Computed values

AsIn$_{4}$PSb$_{2}$ in #6 by PET-OMat-S (machine-learned potential) => volume 32 Å³/atom
Ge$_{6}$Hf$_{4}$Ni$_{7}$ in #229 by PET-OMat-S (machine-learned potential) => bulk modulus 160 GPa